First-principles data

r²SCAN gives La2Mo3O12 [P-42_1m] (remark: signs depend on the cell's orientation) a Pockels coefficient (r63) of -3.50 pm/V and a Pockels coefficient (r41) of -3.25 pm/V.
r²SCAN predicts that Ba3SrN2F2 [Cm] (remark: signs depend on the cell's orientation) has a Pockels coefficient (r31) of -4.17 pm/V, a Pockels coefficient (r13) of -3.62 pm/V, a Pockels coefficient (r11) of 2.34 pm/V and a Pockels coefficient (r51) of 1.86 pm/V.
r²SCAN and r²SCAN+rVV10 gives BaAgAuGeS4 [C2] (remark: signs depend on the cell's orientation) a Pockels coefficient (r43) of 5.38 pm/V, a Pockels coefficient (r61) of -5.01 pm/V, a Pockels coefficient (r32) of 3.62 pm/V, a Pockels coefficient (r22) of 1.95 pm/V, a Pockels coefficient (r12) of -1.69 pm/V and a Pockels coefficient (r41) of -1.15 pm/V.
r²SCAN and r²SCAN+rVV10 predicts that CaBr2·6H2O [P321] (remark: signs depend on the cell's orientation) has a Pockels coefficient (r41) of 0.79 pm/V and a Pockels coefficient (r11) of -0.60 pm/V.
r²SCAN predicts that SrTiTeO6 [P312] (remark: signs depend on the cell's orientation) has a Pockels coefficient (r22) of -4.17 pm/V and a Pockels coefficient (r41) of 0.78 pm/V.
r²SCAN and r²SCAN+rVV10 predicts that MgCdTe2 [R3m] (remark: signs depend on the cell's orientation) has a Pockels coefficient (r33) of 3.35 pm/V, a Pockels coefficient (r22) of -3.28 pm/V, a Pockels coefficient (r13) of -2.17 pm/V and a Pockels coefficient (r51) of -2.13 pm/V.
r²SCAN predicts that Na2MgGeO4 [Pc] (remark: signs depend on the cell's orientation) has a Pockels coefficient (r42) of -0.26 pm/V, a Pockels coefficient (r23) of -0.26 pm/V, a Pockels coefficient (r13) of 0.21 pm/V and a Pockels coefficient (r33) of 0.11 pm/V.
r²SCAN predicts that BaMg3TiN4 [Cm] (remark: signs depend on the cell's orientation) has a Pockels coefficient (r42) of -4.36 pm/V, a Pockels coefficient (r23) of -4.12 pm/V, a Pockels coefficient (r31) of -4.07 pm/V, a Pockels coefficient (r53) of -3.01 pm/V, a Pockels coefficient (r33) of -1.64 pm/V and a Pockels coefficient (r62) of 1.37 pm/V.
r²SCAN predicts that SrGa2O4 [P2_1] (remark: signs depend on the cell's orientation) has a Pockels coefficient (r32) of -1.29 pm/V, a Pockels coefficient (r22) of -0.82 pm/V, a Pockels coefficient (r12) of -0.80 pm/V, a Pockels coefficient (r52) of 0.78 pm/V, a Pockels coefficient (r43) of -0.69 pm/V and a Pockels coefficient (r61) of 0.42 pm/V.
r²SCAN gives Pb5Zr4TiO15 [Cm] (remark: signs depend on the cell's orientation) a Pockels coefficient (r11) of 9.91 pm/V, a Pockels coefficient (r53) of 7.04 pm/V, a Pockels coefficient (r33) of -6.88 pm/V, a Pockels coefficient (r42) of -5.28 pm/V, a Pockels coefficient (r23) of -4.99 pm/V and a Pockels coefficient (r31) of 3.55 pm/V.
r²SCAN gives Ba2MoO5 [P1] (remark: signs depend on the cell's orientation) a Pockels coefficient (r42) of -0.02 pm/V, a Pockels coefficient (r12) of -0.02 pm/V, a Pockels coefficient (r23) of -0.02 pm/V, a Pockels coefficient (r32) of -0.01 pm/V, a Pockels coefficient (r61) of 0.00 pm/V and a Pockels coefficient (r13) of 0.00 pm/V.
r²SCAN and r²SCAN+rVV10 predicts that AgP3Se6 [C2] (remark: signs depend on the cell's orientation) has a Pockels coefficient (r12) of -0.62 pm/V and a Pockels coefficient (r63) of -0.15 pm/V.